Simulation summary

Compound & System & Method & Remark & Result \\
\hline
amorphous InGaZnO$_{4}$ & O atom (bonded to 3 In; 3.28 Å from the defect) at an O vacancy holding one H (charge -1; as H on metal; the missing O was bonded to 1 In, 1 Ga and 1 Zn; nearest metals In at 1.6 Å, Ga at 1.7 Å, Zn at 2.5 Å, Zn at 2.7 Å and Ga at 3.7 Å) & LAK on r2SCAN geometries & such values missed their lab check; a learned potential made the glass; metals trap two of the electrons, and in HSE06 such forms are almost never as stable as charge +1 & ¹⁷O QCC (C_Q) 5.06 MHz \\
a-In–Ga–Zn–O with cation ratio In:Ga:Zn = 1:2:1 & O atom (bonded to 3 Ga; 2.82 Å from the defect) at interstitial H (charge +1; as a hydroxyl; nearest metals Ga at 2.4 Å, Ga at 2.4 Å, Ga at 2.7 Å, Ga at 2.8 Å and Ga at 3.2 Å) & r²SCAN & such values missed their lab check; a learned potential made the glass; includes a lasting rearrangement of the glass & ¹⁷O QCC (C_Q) 4.91 MHz; asymmetry η$_{Q}$ of the quadrupole coupling tensor 0.29 \\
amorphous indium zinc oxide with an atomic In:Zn ratio of 5:1 & O atom (bonded to 3 In and 1 Zn; 2.78 Å from the defect) at an O vacancy (charge 0; the missing O was bonded to 3 In and 1 Zn; nearest metals In at 1.8 Å, Zn at 2.4 Å, In at 2.6 Å, In at 2.7 Å and In at 3.0 Å) & LAK on r2SCAN geometries & such values missed their lab check; a learned potential made the glass; it may ionize in a larger cell & ¹⁷O QCC (C_Q) 3.77 MHz \\
amorphous indium gallium oxide with an atomic In:Ga ratio of 1:1 & O atom (bonded to 1 In and 2 Ga at 1.85 to 2.14 Å), quenched, defect-free, sample ID 3 & LAK on r2SCAN geometries & such values missed their lab check; a learned potential made the glass & ¹⁷O QCC (C_Q) 5.38 MHz \\
a-In–Ga–Zn–O with cation ratio In:Ga:Zn = 10:1:1 & O atom (bonded to 4 In at 2.15 to 2.32 Å), quenched, defect-free, sample ID 4 & LAK on r2SCAN geometries & such values missed their lab check; a learned potential made the glass & ¹⁷O QCC (C_Q) 4.29 MHz \\
a-In–Ga–Zn–O with cation ratio In:Ga:Zn = 3:1:1 & O atom (bonded to 3 In; 1.87 Å from the defect) at interstitial H (charge +1; as a hydroxyl; nearest metals In at 2.5 Å, Ga at 2.6 Å, In at 2.7 Å, In at 2.7 Å and In at 2.8 Å) & r²SCAN & such values missed their lab check; a learned potential made the glass & ¹⁷O QCC (C_Q) 4.95 MHz; asymmetry η$_{Q}$ of the quadrupole coupling tensor 0.59 \\
amorphous indium zinc oxide with an atomic In:Zn ratio of 1:1 & O atom (bonded to 3 In and 1 Zn; 2.77 Å from the defect) at an O vacancy holding two H (charge 0; as two H on metals; the missing O was bonded to 2 In and 1 Zn; nearest metals Zn at 1.9 Å, In at 2.0 Å, In at 2.1 Å, In at 3.1 Å and In at 3.4 Å) & HSE06 on r2SCAN geometries & such values missed their lab check; a learned potential made the glass; includes a lasting rearrangement of the glass & ¹⁷O QCC (C_Q) -2.36 MHz \\
amorphous In-Ga-Zn oxide (In:Ga:Zn = 4:2:3) & O atom (bonded to 3 In and 1 Ga; 2.92 Å from the defect) at interstitial H (charge -1; as H on metal; nearest metals In at 1.9 Å, In at 1.9 Å, Ga at 2.8 Å, Ga at 2.9 Å and In at 3.2 Å) & r²SCAN & such values missed their lab check; a learned potential made the glass; usually not the lowest form at this charge; the sign means little, as η is near 1 & ¹⁷O QCC (C_Q) 1.08 MHz; asymmetry η$_{Q}$ of the quadrupole coupling tensor 0.98 \\